Ca₂IrPt₃Sn₄ (P4̄m2)
functional: r2SCAN meta-GGA
quadrupole coupling size (Ir): 86.3 MHz
highest NQR line (Ir): 43.2 MHz

CuNiS4 (C2/c)
functional: r2SCAN with spin–orbit coupling
magnetic anisotropy constant: 0.050 MJ/m³
magnetic anisotropy energy: 0.017 meV per magnetic atom

Y₄Rh₃Ir (P4/mmm)
functional: r2SCAN meta-GGA
lowest plasmon: 10.66 eV
width of hyperbolic range: 0.00 eV

MgAu₂Al (P4/mmm)
functional: r2SCAN meta-GGA
quadrupole coupling size (Mg): 0.195 MHz
highest NQR line (Mg): 0.059 MHz
field gradient Vzz (Au): -0.98 ×10²¹ V/m²
field gradient's asymmetry (Au): 0.00